Computed values

## alpha-cristobalite SiO2 (101) surface carrying 4.9 × 10¹⁴ single silanols/cm², band of the Mo-N stretch of NH2 bonded to Mo (mixed with the wag of NH2 bonded to Mo; one mode per cell) at the reacting site after the step O-MoCl4* + NH3 → O-MoCl3(NH2)* + HCl (earlier: MoCl5 binds at O-H and loses Cl as HCl), 1.6 nm² cell
r2SCAN+rVV10 results
remark: not checked against measurements; the product may have lower forms
surface-normal component of the infrared intensity per cell: 30 km/mol

## Si(001)-2×1 with adsorbed H on all spectator sites, band of the umbrella of SiH3 bonded to Ge (2 modes per cell) at the reacting site after the step Si2H6(g) → SiH3* + SiH3* (at neighbouring atoms of two dimers in one row (bare Ge and bare Ge)), 2.4 nm² cell
DFT-PBEsol results
remark: not checked against measurements; the product may have lower forms
surface-normal component of the infrared intensity per cell: 190 km/mol

## β-Si3N4(0001) (NH2: 6.0 nm⁻², NH: 6.0 nm⁻²), band of the symmetric C-H stretch of CH3 bonded to C (mixed with the antisymmetric C-H stretch of CH3 bonded to O; 2 modes per cell) at the reacting site after the step N-H* + Hf(MeCp)2Me(OMe) → N-Hf(MeCp)2(OMe)* + CH4, 1.5 nm² cell
rev-vdW-DF2 results
remark: not checked against measurements; the product may have lower forms
surface-normal component of the infrared intensity per cell: 22 km/mol